DFT results

LaNb₃O₉ (space group No. 62)
functional: r²SCAN
theoretical band-gap energy: 2.62 eV
expt.: LaNb3O9 (perovskite): band gap = 3.22 eV

Ca₄WSb₄O₁₃ (space group No. 83)
functional: r²SCAN+rVV10
E_form: -2.25 eV atom⁻¹

CaSn₂Cl₆ (space group No. 136)
functional: r²SCAN+rVV10
mass density: 3.00 g cm⁻³
signed distance to the hull of all other phases (positive above): 63 meV per atom
cohesive energy (E_coh): 3.58 eV atom⁻¹

Sc₃VO (space group No. 123)
functional: r²SCAN
elastic shear modulus: 58 GPa
Young modulus: 145 GPa